Calculated properties

We ran r2SCAN ΔSCF on the Ta_Al defect in wurtzite AlN (charge +2, atom: Al with 4 N at 1.85 to 1.96 Å, 3.1 Å from the defect) (remark: such values missed their lab check, which had only other elements) and found that its change in aluminum 2p binding energy from its perfect-crystal value is 1.13 eV, its Al 2p BE shift due to initial-state effects, relative to the perfect lattice is 1.15 eV and its ΔE_B(Al 2p) due to final-state effects (vs. the pristine host) is -0.02 eV.